At the AM05 level, CdZr₃Se in Cmcm (remark: doubtful: it includes the strain energy of another functional's geometry) shows a formation enthalpy of -0.50 eV atom⁻¹.